Formula; Symmetry; System; Method; Remark; Density of states within about 0.4 eV of the Fermi energy [states/eV per atom]; Spin polarization near the Fermi level [%]; Total spin magnetic moment of the cell [μB]; Maximum site-projected spin moment [μB]
Mn6Al11Tl; No. 2; far pair; DFT (LDA); not the ground state; 0.548; -34.40; 25.86; 2.537